Crystal	Case	Theory	Remark	Result
reaction MoCl4* → MoCl3* + Cl* on Si-terminated Mo3Si(110) precovered with 7.4 CH3 per nm²	periodic surface cell of 1.35 square nanometres	harmonic transition-state theory on r2SCAN+rVV10//rev-vdW-DF2	the same calculation in rev-vdW-DF2 missed its lab check on clean surfaces' barriers; the layer has a lower arrangement that the search missed; the layer rearranges into a higher form than its reference, and a lower one may exist; may be too fast, as any rise to the separated fragments isn't counted	log10 k_fwd (s⁻¹) at 200 °C -4.3; log10 k_fwd (s⁻¹) at 300 °C -1.9; log10 k_fwd (s⁻¹) at 400 °C -0.3; log10 of the reactive sticking coefficient at 300 °C, neglecting site blocking by the layer -15.0
reaction Rh(EtCp)(chd)* → Rh(chd)* + (EtCp)* on Rh(211) precovered with 7.9 NH per nm²	1.78 nm² cell, chd: 1,3-cyclohexadiene	harmonic transition-state theory on RPBE//rev-vdW-DF2	only an estimate, as no saddle converged; may be too fast, as any rise to the separated fragments isn't counted; the reactant is unbound in this method, so this means little	log10 k_fwd (s⁻¹) at 200 °C -15.7; log10 k_fwd (s⁻¹) at 300 °C -10.9; log10 k_fwd (s⁻¹) at 400 °C -7.5
reaction Mo(CH2CHCH2)Cp(CO)2* → Mo(CH2CHCH2)Cp(CO)* + CO* on Mo(110) precovered with 4.6 NH per nm²	periodic surface cell of 1.75 square nanometres	harmonic transition-state theory on optB88-vdW//rev-vdW-DF2	the same calculation in rev-vdW-DF2 missed its lab check on clean surfaces' barriers; the barrier may be too high, as the path starts above the reactants' lowest state; may be too fast, as any rise to the separated fragments isn't counted	log10 k_fwd (s⁻¹) at 200 °C 6.0; log10 k_fwd (s⁻¹) at 300 °C 7.2; log10 k_fwd (s⁻¹) at 400 °C 8.0; log10 of the reactive sticking coefficient at 300 °C, neglecting site blocking by the layer 0.0
the reaction CH2C(O)CHCCH* → CH2C(O)CHCC* + H* on Al-terminated NiAl(100)	-	harmonic transition-state theory on r2SCAN+rVV10//rev-vdW-DF2	the same calculation in rev-vdW-DF2 missed its lab check on barriers	log10 k_fwd (s⁻¹) at 200 °C 0.4; log10 k_fwd (s⁻¹) at 300 °C 2.7; log10 k_fwd (s⁻¹) at 400 °C 4.3; log10 of the reverse reaction rate per site in s⁻¹ at unit coverages and 300 °C 4.7
the reaction Mo(C6H6)2(NH3)* → Mo(C6H6)(NH3)* + C6H6* on Mo/N-terminated β-Mo2N(001)	-	harmonic transition-state theory on RPBE//rev-vdW-DF2	an adsorbate's ring lies on the surface, and has nearly left its metal	log10 k_fwd (s⁻¹) at 200 °C 7.7; log10 k_fwd (s⁻¹) at 300 °C 8.8; log10 k_fwd (s⁻¹) at 400 °C 9.6
the reaction AlCl3* → AlCl2* + Cl* on Al/Co-terminated CoAl(110) precovered with 6.6 CO per nm²	0.91 nm² cell	harmonic transition-state theory on rev-vdW-DF2	this method missed its lab check on clean surfaces' barriers; the layer rearranges into a higher form than its reference, and a lower one may exist; the saddle has no imaginary mode on a rigid slab; may be too fast, as any rise to the separated fragments isn't counted	log10 k_fwd (s⁻¹) at 200 °C 0.6; log10 k_fwd (s⁻¹) at 300 °C 2.7; log10 k_fwd (s⁻¹) at 400 °C 4.1
reaction Ir(EtCp)(cod)* → Ir(EtCp)* + cod* on Ir(211) precovered with 7.7 CO per nm²	1.82 nm² cell, cod: 1,5-cyclooctadiene	harmonic transition-state theory on optB88-vdW//rev-vdW-DF2	the same calculation in rev-vdW-DF2 missed its lab check on clean surfaces' barriers; the path may rise further; only an estimate, as no saddle converged; may be too fast, as any rise to the separated fragments isn't counted	log10 k_fwd (s⁻¹) at 200 °C -23.1; log10 k_fwd (s⁻¹) at 300 °C -16.7; log10 k_fwd (s⁻¹) at 400 °C -12.1; log10 of the reactive sticking coefficient at 300 °C, neglecting site blocking by the layer -17.8
the reaction SiBrI* → SiBr* + I* on Si-terminated Mo5Si3(110)	-	harmonic transition-state theory on rev-vdW-DF2	this method missed its lab check on barriers	log10 k_fwd (s⁻¹) at 200 °C 9.4; log10 k_fwd (s⁻¹) at 300 °C 9.9; log10 k_fwd (s⁻¹) at 400 °C 10.3; log10 of the reverse reaction rate per site in s⁻¹ at unit coverages and 300 °C 4.4
iodine transfer from cyclo[CH(SiI2)CHCHCHCH]* to the Si-terminated ZrSi2(021) surface (axes c < a < b), giving cyclo[CH(SiI)CHCHCHCH]* + I*	-	harmonic transition-state theory on rev-vdW-DF2	this method missed its lab check on barriers; the saddle is mainly another motion than the bond's breaking	log10 k_fwd (s⁻¹) at 200 °C 11.1; log10 k_fwd (s⁻¹) at 300 °C 11.4; log10 k_fwd (s⁻¹) at 400 °C 11.6; log10 of the reverse reaction rate per site in s⁻¹ at unit coverages and 300 °C 3.0
the reaction SiH2I* → SiHI* + H* on Si/Ti-terminated Ti5Si3(0001)	-	harmonic transition-state theory on r2SCAN+rVV10//rev-vdW-DF2	the same calculation in rev-vdW-DF2 missed its lab check on barriers; run without spin, with rev-vdW-DF2's change with spin added; the program warned about an electronic state	log10 k_fwd (s⁻¹) at 200 °C 7.9; log10 k_fwd (s⁻¹) at 300 °C 8.8; log10 k_fwd (s⁻¹) at 400 °C 9.5; log10 of the reverse reaction rate per site in s⁻¹ at unit coverages and 300 °C 1.2
the reaction cyclo[C(CH3)(Si)CHCHCHCH]* → (MeCp)* + Si* on Sc/Si-terminated ScSi(010) (axes c < a < b)	-	harmonic transition-state theory on RPBE//rev-vdW-DF2	-	log10 k_fwd (s⁻¹) at 200 °C 10.3; log10 k_fwd (s⁻¹) at 300 °C 10.6; log10 k_fwd (s⁻¹) at 400 °C 10.9; log10 of the reverse reaction rate per site in s⁻¹ at unit coverages and 300 °C -3.4
the reaction TiCpCl3* → TiCpCl2* + Cl* on Al-terminated Al3Ti(110) precovered with 7.1 CH3 per nm²	1.4 nm² cell	harmonic transition-state theory on optB88-vdW//rev-vdW-DF2	the same calculation in rev-vdW-DF2 missed its lab check on clean surfaces' barriers; an adsorbed state may be short-lived; the layer has a lower arrangement that the search missed; the saddle has no imaginary mode on a rigid slab; the program warned about an electronic state; the search may have missed a lower arrangement of the layer; the layer is metastable; may be too fast, as any rise to the separated fragments isn't counted	log10 k_fwd (s⁻¹) at 200 °C 2.4; log10 k_fwd (s⁻¹) at 300 °C 4.2; log10 k_fwd (s⁻¹) at 400 °C 5.5
RuO4(ads) → RuO3(ads) + O(ads) on RuAl(100) (Al termination, H precoverage 16.7 nm⁻²)	periodic surface cell of 1.07 square nanometres	harmonic transition-state theory on optB88-vdW//rev-vdW-DF2	the same calculation in rev-vdW-DF2 missed its lab check on clean surfaces' barriers; the surface itself rearranges; the layer rearranges into a higher form than its reference, and a lower one may exist; the saddle has no imaginary mode on a rigid slab; may be too fast, as any rise to the separated fragments isn't counted	log10 k_fwd (s⁻¹) at 200 °C 4.2; log10 k_fwd (s⁻¹) at 300 °C 5.8; log10 k_fwd (s⁻¹) at 400 °C 6.9
reaction Ru(Me-amd)2(CO)2* → Ru(Me-amd)2(CO)* + CO* on Ru(0001) precovered with 15.7 Zn per nm²	1.59 nm² cell, Me-amd: N,N'-dimethylacetamidinate	harmonic transition-state theory on optB88-vdW//rev-vdW-DF2	the same calculation in rev-vdW-DF2 missed its lab check on clean surfaces' barriers; may be too fast, as any rise to the separated fragments isn't counted	log10 k_fwd (s⁻¹) at 200 °C -2.5; log10 k_fwd (s⁻¹) at 300 °C -0.3; log10 k_fwd (s⁻¹) at 400 °C 1.2; log10 of the reaction probability per incident gas molecule at 300 °C -12.6
Hf(N(CH3)2)3(NH)(ads) → Hf(N(CH3)2)3(ads) + NH(ads) on the Hf/N-terminated HfN(100) surface	-	harmonic transition-state theory on rev-vdW-DF2	this method missed its lab check on barriers	log10 k_fwd (s⁻¹) at 200 °C -9.9; log10 k_fwd (s⁻¹) at 300 °C -6.0; log10 k_fwd (s⁻¹) at 400 °C -3.3; log10 of the reverse reaction rate per site in s⁻¹ at unit coverages and 300 °C 10.2
reaction Co(CH3CH(CH3)NCHCNCH(CH3)CH3)(iPr-dad)* → Co(iPr-dad)* + CH3CH(CH3)NCHCNCH(CH3)CH3* on Co/Si-terminated CoSi2(110)	iPr-dad: 1,4-diisopropyl-1,4-diazabutadiene	harmonic transition-state theory on optB88-vdW//rev-vdW-DF2	the same calculation in rev-vdW-DF2 missed its lab check on barriers	log10 k_fwd (s⁻¹) at 200 °C 3.0; log10 k_fwd (s⁻¹) at 300 °C 4.7; log10 k_fwd (s⁻¹) at 400 °C 5.9; log10 of the reverse reaction rate per site in s⁻¹ at unit coverages and 300 °C -12.8
dissociation of adsorbed Al(CH3CH(CH2)CH3)I into adsorbed AlI and adsorbed CH3CH(CH2)CH3 on Al-terminated D023-ZrAl3(110)	-	harmonic transition-state theory on optB88-vdW//rev-vdW-DF2	the same calculation in rev-vdW-DF2 missed its lab check on barriers	log10 k_fwd (s⁻¹) at 200 °C 6.9; log10 k_fwd (s⁻¹) at 300 °C 7.9; log10 k_fwd (s⁻¹) at 400 °C 8.5; log10 of the reverse reaction rate per site in s⁻¹ at unit coverages and 300 °C 11.6
reaction Pt(MeCp)* + O* → Pt* + cyclo[C(CH3)(O)CHCHCHCH]* on Pt(111)	-	harmonic transition-state theory on optB88-vdW//rev-vdW-DF2	the same calculation in rev-vdW-DF2 missed its lab check on barriers; the saddle is only one stage's, and another may be higher; the barrier may be too low, as DFT didn't follow the whole path; DFT didn't follow the whole path	log10 of the forward rate coefficient in s⁻¹ per surface site at 200 °C, for unit coverages of the reactants -2.6; log10 of the forward rate coefficient in s⁻¹ per surface site at 300 °C, for unit coverages of the reactants -0.2; log10 of the forward rate coefficient in s⁻¹ per surface site at 400 °C, for unit coverages of the reactants 1.5; log10 of the reverse reaction rate per site in s⁻¹ at unit coverages and 300 °C 5.1
surface step Ni(CH2CHCH2)* → Ni(CH2CCH2)* + H* on the Ni termination of δ-Ni2Si(100) (cell axes b < a < c) covered beforehand with 8.6 SiCl per nm²	periodic surface cell of 1.05 square nanometres	harmonic transition-state theory on rev-vdW-DF2	this method missed its lab check on clean surfaces' barriers; the layer rearranges into a lower form than its reference; the layer has a lower arrangement that the search missed; counts from the reactant's rearranged layer; the top may be too high, as its layer is in a higher form than the reactant's; a lower path may have been missed; no saddle, and the path may rise further	log10 k_fwd (s⁻¹) at 200 °C -17.5; log10 k_fwd (s⁻¹) at 300 °C -12.3; log10 k_fwd (s⁻¹) at 400 °C -8.7
SiHCl3* dissociation to SiCl3* and H* on the Ni/Si-terminated NiSi(111) surface at a preadsorbed PF3 coverage of 2.6 nm⁻²	periodic surface cell of 1.16 square nanometres	harmonic transition-state theory on rev-vdW-DF2	this method missed its lab check on clean surfaces' barriers; may be too fast, as any rise to the separated fragments isn't counted	log10 k_fwd (s⁻¹) at 200 °C 4.0; log10 k_fwd (s⁻¹) at 300 °C 5.3; log10 k_fwd (s⁻¹) at 400 °C 6.3; log10 of the reactive sticking coefficient at 300 °C, neglecting site blocking by the layer -7.9
the reaction CH3NC(CH3)(O)NCH3* → CH3NC(CH3)O* + CH3N* on Cu(111)	-	harmonic transition-state theory on RPBE//rev-vdW-DF2	-	log10 k_fwd (s⁻¹) at 200 °C 10.7; log10 k_fwd (s⁻¹) at 300 °C 11.3; log10 k_fwd (s⁻¹) at 400 °C 11.6; log10 of the reverse reaction rate per site in s⁻¹ at unit coverages and 300 °C -7.1
reaction Si2H6* → 2 SiH3* on Si-terminated PtSi(011) (axes b < a < c) precovered with 3.8 CH2CHCH2 per nm²	periodic surface cell of 1.58 square nanometres	harmonic transition-state theory on RPBE//rev-vdW-DF2	the barrier may be too high, as the path starts above the reactants' lowest state; the reactant is unbound in this method, so this means little	log10 k_fwd (s⁻¹) at 200 °C -6.9; log10 k_fwd (s⁻¹) at 300 °C -3.7; log10 k_fwd (s⁻¹) at 400 °C -1.6
the reaction MoCl5* → MoCl4* + Cl* on Si-terminated tetragonal MoSi2(112) precovered with 5.6 I per nm²	1.24 nm² cell	harmonic transition-state theory on rev-vdW-DF2	this method missed its lab check on clean surfaces' barriers; the surface itself rearranges; the layer rearranges into a higher form than its reference, and a lower one may exist; the search may have missed a lower arrangement of the layer	log10 k_fwd (s⁻¹) at 200 °C 9.2; log10 k_fwd (s⁻¹) at 300 °C 9.9; log10 k_fwd (s⁻¹) at 400 °C 10.3; log10 of the reverse reaction rate per site in s⁻¹ at unit coverages and 300 °C 10.6
CH3CCH* → CH3CC* + H* on Al/Cu-terminated θ-CuAl2(101)	-	harmonic transition-state theory on r2SCAN+rVV10//rev-vdW-DF2	the same calculation in rev-vdW-DF2 missed its lab check on barriers	log10 k_fwd (s⁻¹) at 200 °C -3.4; log10 k_fwd (s⁻¹) at 300 °C -0.4; log10 k_fwd (s⁻¹) at 400 °C 1.7; log10 of the reverse reaction rate per site in s⁻¹ at unit coverages and 300 °C 3.7; log10 of the reaction probability per incident gas molecule at 300 °C -0.1